a-In–Ga–Zn–O with cation ratio In:Ga:Zn = 2:1:2, Ga atom (bonded to 5 O; 3.99 Å from the defect) at interstitial H (charge +1; as a hydroxyl; nearest metals Zn at 2.4 Å, Zn at 2.4 Å, In at 2.5 Å, In at 2.6 Å and Ga at 2.7 Å)
functional: r2SCAN meta-GGA
remark: not checked against measurements; a learned potential made the glass; without the cell's charged background, about 0.2 eV higher per unit of positive charge; with the core hole its sign may differ
Ga 1s binding energy shift in the initial-state approximation, relative to the Ga mean in the pristine film: 0.04 eV
initial-state contribution to the Ga 1s binding energy shift, referenced to the same atom with no defect present: 0.08 eV

monoclinic (P21/c) Hf0.5Zr0.5O2 with Ga on 12.5% of the cation sites and compensating vacancies on 3.12% of the O sites, clamped to the polar phase's (001) plane at -2% biaxial strain, in its own lowest orientation, one quasi-random Hf14Zr14Ga4O62 cell
functional: r2SCAN meta-GGA
remark: not checked against measurements
energy relative to the polar orthorhombic Pca2_1 film: -48.6 meV per formula unit